First-principles data

1. cesium tribromogermanate (CsGeBr3) in Amm2, No. 38, start: r²SCAN: derived from G₀W₀@r²SCAN theoretical absolute offset of the G₀W₀ energy gap E_g from 1.7 eV 0.20 eV